At the r²SCAN level, monoclinic Ga2 Ti3 Zn4 (C2/m) shows an optical dielectric constant (real part, 633 nm) of 1.9 and an imaginary part of the dielectric constant at a wavelength of 633 nm of 16. According to r²SCAN, monoclinic Ga1 Li1 O8 S2 (C2/m) has an electron effective mass of 0.76 m₀. According to r2SCAN+rVV10, monoclinic Br6 K1 Rb3 Tl2 (C2/m) has a mh at 13° to [100] of 5.0 m₀, a mh* along b of 7.4 m₀ and a hole effective mass at 13 degrees from the direction perpendicular to the ab plane of 9.1 m₀. At the r2SCAN+rVV10 level, NaAg2Cl5 (Cmcm) shows a m*h,∥c of 1.2 m₀, a mh* along b of 1.9 m₀ and a mh* (∥ a) of 2.9 m₀. At the r²SCAN level, La3ZnAl (Cmcm) shows an on-site magnetic moment m_Zn of -0.04 μB. According to r²SCAN, V2Co9Ni (P4/mmm) has an enthalpy of formation of 0.00 eV per atom. At the r²SCAN level, NiP (Cmc21) shows a ħω_p of 2.77 eV, a Fermi-surface rms average of vF of 3.22 ×10⁵ m/s, an electrical resistivity times electron MFP of 22.6 ×10⁻¹⁶ Ω m², a minimum plasma frequency of 2.04 eV, a maximum plasma frequency of 3.77 eV and a resistivity × MFP along the best axis of 14.0 ×10⁻¹⁶ Ω m². At the r²SCAN level, tetragonal As5 Nb4 Rh5 (I-4) shows a number of 4d electrons per niobium atom in filled states of 4.0, an occupied Nb 4d band centre relative to the VBM of -2.47 eV, a number of 4d electrons per rhodium atom in filled states of 8.2, an occupied Rh 4d band centre relative to the VBM of -3.02 eV, a number of 4s electrons per arsenic atom in filled states of 1.6 and an occupied As 4s band centre relative to the VBM of -11.30 eV. According to r²SCAN, orthorhombic Pt1 Zn1 Zr1 (Pnma) has an average net Bader charge per Zr atom of 1.72 e, an average net Bader charge per Pt atom of -1.84 e and an average net Bader charge per Zn atom of 0.12 e. At the r²SCAN level, Nb5C2 (C2/c) shows a niobium 4d density of states at the Fermi energy per eV per niobium atom of 0.66 and a carbon 2p density of states at the Fermi energy per eV per carbon atom of 0.10. At the r²SCAN level, orthorhombic La3 Pt4 Sn4 (Immm) shows a number of 5d electrons per lanthanum atom in filled states of 2.0, a mean energy of the filled lanthanum 5d states measured from the Fermi level of -2.38 eV, a number of 4f electrons per lanthanum atom in filled states of 0.2, a mean energy of the filled lanthanum 4f states measured from the Fermi level of -1.74 eV, a number of 5d electrons per platinum atom in filled states of 9.1 and a mean energy of the filled platinum 5d states measured from the Fermi level of -3.28 eV. At the r²SCAN level, orthorhombic Gd3 Ru4 Si12 (Cmce) shows an incompressibility of 154 GPa.